{"compound": "O-site N dopant in amorphous InGaZnO (In/Ga/Zn = 1/4/1)", "system": "where the host O atom was bonded to Zn at 1.96 and 1.98 Å, to Ga at 2.02 Å and to In at 2.17 Å", "method": "HSE06 (relaxed in HSE06)", "remark": "a learned potential made the glass; not checked against measurements, and a related check on crystals missed; one site in one model; includes a lasting rearrangement of the glass", "effective correlation energy U [eV]": -0.76}
{"compound": "reaction Cu(dmap)2* → Cu(CH3N(CH3)CH2CH(CH2)O)(dmap)* + H* on Al-terminated θ-CuAl2(001)", "system": "dmap: 1-dimethylamino-2-propoxide", "method": "r2SCAN+rVV10//rev-vdW-DF2", "remark": "the same calculation in rev-vdW-DF2 missed its lab check", "reaction barrier measured from the adsorbed reactant [eV]": 1.51, "transition-state energy relative to the gas-phase reactant [eV]": -3.10}